formula  symmetry  case  functional  result
Lu2IBr5  F222  -  DFT (r2SCAN)  bulk modulus 7 GPa
rhombohedral CrGe$_{5}$Te$_{6}$Se  R3m  double counting: fixed, bands: r2scan, kelvin: 600  r2SCAN+DMFT at 600 K with a fixed double counting  resistivity's change with a tenth of the assumed scattering rate 83 %